We ran r2SCAN on Pd₂RhS₄ [Imma] and found that its states at the Fermi level is 0.57 per eV per atom. We ran r2SCAN on CeFe4As12 [Im-3] and found that its site moments (Ce) is 0.69 μB and its site moments (Fe) is -0.24 μB. We ran r2SCAN on cubic double perovskite Sr₂GaTaO₆ and found that its formation energy is -3.0 eV per atom. When GdRh₂B₂C [I4/mmm] is calculated with r2SCAN, the mean interband ε2 from 800 to 2500 nm is 23. When SrNiNpS₃ [Cmcm] is calculated with r2SCAN, the hole mass (along a) is 1.2 m_e, the hole mass (along b) is 5.5 m_e and the hole mass (along c) is 6.4 m_e. We ran r2SCAN on KSr₂RuO₅ [Immm] and found that its electron effective mass is 3.30 electron masses. We ran r2SCAN on Ba₃Mg₂In₉ [Immm] and found that its elastic constant (C11) is 75.2 GPa, its elastic constant (C12) is 35.7 GPa, its elastic constant (C13) is 20.4 GPa, its elastic constant (C22) is 49.4 GPa, its elastic constant (C23) is 24.5 GPa and its elastic constant (C33) is 63.5 GPa. We ran r²SCAN+rVV10 on Pm₂Br₅ [P2₁/m] and found that its hole mass (along b) is 2.5 m_e and its hole mass (at 2° from c) is 48 m_e. We ran r2SCAN on NbRh5Si [P4/mmm] and found that its plasma frequency is 4.95 eV, its rms Fermi velocity is 4.93 ×10⁵ m/s, its resistivity times mean free path is 11.2 ×10⁻¹⁶ Ω m², its lowest plasma frequency is 4.89 eV, its highest plasma frequency is 5.05 eV and its resistivity times mean free path along best axis is 10.6 ×10⁻¹⁶ Ω m². We ran r²SCAN+rVV10 on BaPtCuBi₂ [P2₁/m] and found that its volume is 26 Å³ per atom. When Ag3SnSe2S2 [C2] is calculated with r²SCAN+rVV10, the states at Fermi level with spin-orbit coupling is 0.70 per eV per atom. We ran r2SCAN on Ta₅Ru₆Zn [Cmmm] and found that its formation energy is -0.4 eV per atom. When Ba2CoO4 [Pnma] is calculated with r²SCAN+U, the hole mass (along a) is 12 m_e, the hole mass (along c) is 13 m_e and the hole mass (along b) is 21 m_e. We ran r2SCAN on Sr4GeSi [R-3m] and found that its elastic constant (C11) is 55.0 GPa, its elastic constant (C12) is 15.8 GPa, its elastic constant (C13) is 20.6 GPa, its elastic constant (C33) is 50.1 GPa, its elastic constant (C44) is 24.4 GPa and its elastic constant (C14) is 6.8 GPa. When Fe₆O₇F₅ [C2] is calculated with r²SCAN+U, the electron effective mass is 1.60 electron masses. When Mg₃IrCu₂ [P3̄m1] is calculated with r2SCAN, the calculated band gap with spin-orbit coupling is 0.00 eV. We ran r2SCAN on BaZn₂InSn [P4/nmm] and found that its electrons per atom (filled shells, Ba 5p) is 6.0, its band centre from the Fermi level (filled shells, Ba 5p) is -13.69 eV, its electrons per atom (filled shells, Zn 3d) is 10, its band centre from the Fermi level (filled shells, Zn 3d) is -7.46 eV, its electrons per atom (filled shells, In 5s) is 1.4 and its band centre from the Fermi level (filled shells, In 5s) is -5.28 eV. We ran r2SCAN on CuAg₈ [I4/mmm] and found that its electrons per atom (filled shells, Cu 3d) is 9.8, its band centre from the Fermi level (filled shells, Cu 3d) is -2.54 eV, its electrons per atom (filled shells, Ag 4d) is 9.9 and its band centre from the Fermi level (filled shells, Ag 4d) is -4.81 eV. When C₂₆H₂₈CdN₄O₈ [P1̄] is calculated with r²SCAN+rVV10, the hole mass (at 7° from a) is 4.6 m_e and the hole mass (at 7° from c) is 15 m_e. When Sr₃Pt₄Al₄ [Cmcm] is calculated with r2SCAN, the reflectance (450 nm) is 48 %, the reflectance (550 nm) is 63 %, the reflectance (633 nm) is 60 % and the reflectance (650 nm) is 61 %. We ran r²SCAN+U on CaMn(PO4)2 [C2/m] and found that its quadrupole coupling size (Mn) is 32.0 MHz, its highest NQR line (Mn) is 9.58 MHz, its field gradient Vzz (P) is -3.04 ×10²¹ V/m² and its field gradient's asymmetry (P) is 0.05. When Sc₄AgZn₂Ga [R3̄m] is calculated with r2SCAN, the mean Bader basin volume (Sc) is 12.2 Å³, the mean Bader basin volume (Ag) is 27.6 Å³, the mean Bader basin volume (Zn) is 23.7 Å³ and the mean Bader basin volume (Ga) is 27.5 Å³. When TbCo₉Si₂ [I4₁/amd] is calculated with r2SCAN, the site moments without 4f moments (Tb) is -0.19 μB and the site moments without 4f moments (Si) is -0.08 μB. We ran r2SCAN on Mg₈InGa₂ [P1̄] and found that its field gradient Vzz (In) is 9.03 ×10²¹ V/m², its field gradient's asymmetry (In) is 0.32, its quadrupole coupling size (In) is 169 MHz, its highest NQR line (In) is 27.9 MHz, its field gradient Vzz (Ga) is 2.00 ×10²¹ V/m² and its field gradient's asymmetry (Ga) is 0.28. We ran r²SCAN+rVV10 on Ba₂AgZrSe₅ [Cmc2₁] and found that its band centre from the Fermi level (filled shells, Se 4p) is -2.09 eV. We ran r²SCAN+rVV10 on Fr₂KScBr₆ [Fm3̄m] and found that its energy above hull is 4 meV/atom, its density is 4.51 g/cm³ and its formation energy with spin-orbit coupling is -2.028 eV/atom. We ran r²SCAN+U on BaNiF₄ [Cmc2₁] and found that its shear modulus is 30.5 GPa, its Young's modulus is 78.7 GPa, its Poisson ratio is 0.29, its density is 5.16 g/cm³, its hydrostatic bulk modulus is 58.9 GPa and its universal anisotropy index is 0.62. When Tl₂HgBe₂F₈ [R3̄m] is calculated with r²SCAN+rVV10, the energy above hull is 2 meV/atom, the cohesive energy is 4.19 eV/atom, the density is 7.21 g/cm³ and the formation energy with spin-orbit coupling is -2.595 eV/atom. When TlMnNpS₄ [P2₁/m] is calculated with r2SCAN, the mean Bader charge (Tl) is 0.70 e, the mean Bader charge (Mn) is 1.18 e, the mean Bader charge (Np) is 1.97 e and the mean Bader charge (S) is -0.96 e. We ran r2SCAN on AcTiAsO₂ [Cmcm] and found that its electrons per atom (filled shells, Ac 6d) is 1.3, its band centre from the Fermi level (filled shells, Ac 6d) is -4.12 eV, its electrons per atom (filled shells, Ac 5f) is 0.5, its band centre from the Fermi level (filled shells, Ac 5f) is -3.53 eV, its electrons per atom (filled shells, Ti 3d) is 2.4 and its band centre from the Fermi level (filled shells, Ti 3d) is -3.24 eV. When Sr₈As₅Te [I4̄] is calculated with r²SCAN+rVV10, the nearest neighbours (Sr–As) is 3.10 Å and the nearest neighbours (Sr–Te) is 3.26 Å. We ran r²SCAN+U on Ba₃FeNb₂O₉ [C2/m] and found that its field gradient Vzz (Fe) is 18.6 ×10²¹ V/m², its field gradient's asymmetry (Fe) is 0.11, its field gradient Vzz (Nb) is 1.02 ×10²¹ V/m², its field gradient's asymmetry (Nb) is 0.03, its quadrupole coupling size (Nb) is 7.92 MHz and its highest NQR line (Nb) is 1.32 MHz.